DFT results

* splitting of chemisorbed SiH<sub>3</sub>F into adsorbed SiH<sub>3</sub> and a fluorine adatom on Si-terminated Mo<sub>3</sub>Si(110): RPBE//rev-vdW-DF2 activation barrier from the adsorbed reactant 0.58 eV, energy of the transition state relative to the gas-phase reactant -0.41 eV
* HfPtGa [P-62c], geometry optimized at the r²SCAN level: r²SCAN + Boltzmann transport with a constant mean free path (remark: not checked against measurements) transverse orbital magnetoresistance Δρ/ρ (averaged over three axes, with field times mean free path at 100 T nm) 1.9 %, transverse orbital magnetoresistance Δρ/ρ (averaged over three axes, with field times mean free path at 1000 T nm) 61 %, longitudinal orbital magnetoresistance Δρ/ρ (averaged over three axes, with field times mean free path at 100 T nm) 0.84 %, longitudinal orbital magnetoresistance Δρ/ρ (averaged over three axes, with field times mean free path at 1000 T nm) 22 %